First-principles data

Al$_2$Co$_4$RuCr (R-3m)
functional: r2SCAN
bulk modulus: 212 GPa